AgCdAlTe3 in Cm, monoclinic, Na atom occupying a Cd lattice site, 1 in 6; PBEsol; substitution energy E_sub: -0.16 eV
Cr2RhN(11-20) surface in R3m, rhombohedral, 4.0 Å film; PBEsol+DMFT; largest long-lived d-shell local moment in the paramagnetic state: 0.805 μB; maximum equal-time d-shell moment: 2.182 μB; quasiparticle mass enhancement: 1.633
ordered CdS0.25Se0.25Te0.5 in Amm2, orthorhombic, Br atom occupying a Se lattice site, 1 in 4; r2SCAN; substitution energy E_sub: 0.60 eV
RuRhAl2 in Fm-3m, (110) surface, 4.2 Å film; HSE06 (remark: doubtful: it includes the strain energy of another functional's geometry); surface formation energy: 2.60 J/m^2
Ge2BiGaTe5 in R3m; LDA; c33: 50.98 GPa; c44: 11.69 GPa; Poisson's ratio ν_H in the Hill approximation: 0.335
Li6PO5Br in F-43m, neutral O interstitial, 52-atom cell; r2SCAN; total magnetization of the cell: 2 μB; largest on-site spin moment: 1.407 μB
GaNbO4(110) surface in I41md, tetragonal, 7.0 Å film; HSE06; average nearest-neighbor distance: 1.873 Å; distance between the top and bottom atomic planes of the slab: 6.588 Å; shortest interatomic distance: 1.819 Å
La3Ru2Sn7 in P2/m, monoclinic, neutral La vacancy (next to 4 Ru and 10 Sn), 24-atom cell; PBEsol; average outward displacement of the defect's nearest neighbors: 0.007 Å; maximum host-atom displacement: 0.605 Å
TiRuCoAl(110) surface in F-43m, cubic, 8.3 Å film; r2SCAN+rVV10; surface formation energy: 3.03 J/m^2
BaS2(010) surface in C2/c, monoclinic, 4.7 Å film; SCAN (remark: doubtful: it includes the strain energy of another functional's geometry); surface formation energy: 0.48 J/m^2
Ag2Cr2TiSe6(10-10) surface in P-31m, trigonal, 10.8 Å film; HSE06; VBM depth below vacuum: 5.57 eV
Sc5Bi4Se(110) surface in I4/mmm, tetragonal, 11.7 Å film; vdW-DF2; N(E) within ~0.2 eV of E_F: 0.326 states/eV per atom
Sn3S4Se2 in C2/m, monoclinic, two-dimensional crystal, 2 layers; PBEsol+D3(BJ); VBM depth below vacuum: 6.15 eV
MnFeGa12 in Amm2, orthorhombic, Zn atom occupying a Ga lattice site (next to 1 Fe and 10 Ga), 1 in 24; AM05 (remark: doubtful: it includes the strain energy of another functional's geometry); substitution energy E_sub: -0.20 eV
Pt5In, slab model of the (010) surface, about 8 Å thick ({110} on the underlying cubic axes); HSE06; electron work function: 5.25 eV
V8Sn in I4/mmm, tetragonal; PBEsol; N(E) within ~0.4 eV of E_F: 1.220 states/eV per atom
A15 Ta3Au, Sc atom occupying a Ta lattice site, 1 in 24; PBEsol; substitution energy E_sub: -0.48 eV
SiGe2N4 in P21/m, monoclinic; HSE06; calculated largest energy gap near the Fermi level: 4.521 eV; calculated energy gap between occupied and unoccupied states: 4.521 eV
MoTe2, two-dimensional crystal; PBEsol; calculated largest energy gap near the Fermi level: 1.203 eV; calculated energy gap between occupied and unoccupied states: 1.203 eV
Pb5S2Se3 in Immm, (001) surface, 10.6 Å film; HSE06; EA: 4.14 eV
rhombohedral BiFeO3 in R3c, Sc substituting for Fe, 1 in 8; revTPSS; total magnetization of the cell: 4.999 μB; largest on-site spin moment: 3.843 μB
plumboselite (Pb3SeO5), two-dimensional crystal, 2 layers; r2SCAN; EA: 2.26 eV
Nb8RuAl3C4 in Imm2, orthorhombic; r2SCAN+SOC; N(E) within ~0.4 eV of E_F: 0.388 states/eV per atom
WSTe in R3m, sheet, 1 layer; HSE06+D3; average nearest-neighbor distance: 2.508 Å; thickness excluding van der Waals radii: 3.366 Å; lattice parameter a: 3.316 Å